First-principles data

Within PBE, the point defect P_{N} in a sheet of ZrNBr (1 in 8) (remark: doubtful: it includes the strain energy of another functional's geometry) is found to have a substitution energy E_sub of 2.9 eV. Within PET-OMat-S (machine-learned potential), the point defect Sb_{Sn} (next to 1 Ge and 3 Si) in Sn2Ge5Si (space group #156) (1 in 8) is found to have a substitution energy E_sub of 0.3 eV. Within r²SCAN+rVV10, the point defect S_{I} in MoPI (space group #186) (1 in 8) is found to have a substitution energy E_sub of -1.8 eV. O substituting for C in rock-salt ZrC (space group Fm-3m) (1 in 16) was studied in PBE, where its substitution energy E_sub equals -4.3 eV.